Computed values

Task: estimate the B3LYP result for rhombohedral LiH$_3$N$_3$C$_3$Se$_3$Cl in R3m, #160.
Answer: computed smallest direct gap 2.739 eV

Task: estimate the r2SCAN meta-GGA result for cubic IrGe in F-43m, #216.
Answer: bulk modulus 138 GPa

Q: What does M06-SX give for orthorhombic MoSi$_3$C$_4$ in Amm2, #38 (under 6 GPa pressure)?
A: The density of states within about 0.2 eV of the Fermi level is 0.088 states/eV per atom.

Task: estimate the HSE06 hybrid DFT result for InSnBi in I4mm.
Answer: computed band gap 0.0 eV

Task: estimate the r²SCAN+rVV10 result for monoclinic C$_2$H$_6$Cd in P2$_1$/c, #14.
Answer: computed band gap 4.0 eV

Q: What does DFT-LDA give for monoclinic NbSBr$_2$ in C2, #5?
A: The volume is 24 Å³/atom.

Task: estimate the PBEsol+DMFT result for cubic Au$_2$CoSn in F-43m, #216.
Answer: largest lasting moment of a d shell in the paramagnet 0.979 μB, largest instantaneous moment of a d shell 1.576 μB and mass enhancement of the quasiparticles 2.623

Task: estimate the MS1 result for rhombohedral ordered CuS$_{0.5}$Te$_{0.5}$ in R3m, #160 (under 1.5 GPa pressure).
Answer: density of states within about 0.4 eV of the Fermi level 0.696 states/eV per atom

Q: What does r2SCAN meta-GGA give for tetragonal NbMo$_7$ in P4/mmm, #123?
A: The volume is 16 Å³/atom.

Task: estimate the r2SCAN meta-GGA result for monoclinic Ag$_2$LaSbTe$_3$S in Pm, #6 (constrained to the Na$_2$LaSbTe$_3$S lattice).
Answer: mean electron effective mass 0.31 m_e

Q: What does rVV10 give for orthorhombic C$_2$N$_2$Te$_3$ in Pnma, #62 (under 2 GPa pressure)?
A: The volume is 23 Å³/atom.

Q: What does r2SCAN meta-GGA give for orthorhombic NaLi$_2$Ba$_3$SbBi$_2$ in Imm2, #44 (remark: doubtful: it includes the strain energy of another functional's geometry)?
A: The formation energy is -1.0 eV/atom.